[transition-state theory on HSE06-D3(BJ)//r2SCAN+rVV10] amorphous TiO2 film surface with an areal OH density of 4.1/nm², H2 adsorbed on a full inhibitor layer of acetic acid (bound by AcOH + OH* → C2H3O2* + H2O; 4.1 per nm²), 1.46 nm² cell, gas at 10 Pa (remark: r2SCAN+rVV10 missed its lab check on layers' densities and losses; one patch of a glass that a learned potential made): log10(equilibrium coverage) of the molecularly adsorbed species at 250 °C, as a fraction of sites and with reactions neglected = -7.7
[transition-state theory on rev-vdW-DF2//r2SCAN+rVV10] amorphous SiO2 film surface with an areal OH density of 4.1/nm², HfI4 adsorbed on a full inhibitor layer of trimethoxy(propyl)silane (bound by Si(nPr)(OMe)3 + H* → SiC5H13O2* + CH4O; 2.8 per nm²), 1.45 nm² cell, gas at 10 Pa (remark: not checked against measurements; one patch of a glass that a learned potential made; the slab has a lower form; with estimated vibrations): log10(equilibrium coverage) of the molecularly adsorbed species at 250 °C, as a fraction of sites and with reactions neglected = -10.6
[transition-state theory on rev-vdW-DF2//r2SCAN+rVV10] bare Mo(110), MoCl5 adsorbed on a full inhibitor layer of benzaldehyde (bound by benzaldehyde → C7H5O* + ½ H2; 2.0 per nm²), 1.54 nm² cell, gas at 10 Pa (remark: not checked against measurements; with estimated vibrations): log10(equilibrium coverage) of the molecularly adsorbed species at 400 °C, as a fraction of sites and with reactions neglected = 0.0
[transition-state theory on rev-vdW-DF2//r2SCAN+rVV10] clean Cu(111) surface, methoxo(methyl)bis(methylcyclopentadienyl)hafnium adsorbed on a full inhibitor layer of aniline (bound by aniline → C6H6N* + ½ H2; 5.4 per nm²), less one molecule per cell,, 1.48 nm² cell, gas at 10 Pa (remark: not checked against measurements; with estimated vibrations): log10(equilibrium coverage) of the molecularly adsorbed species at 250 °C, as a fraction of sites and with reactions neglected = -10.5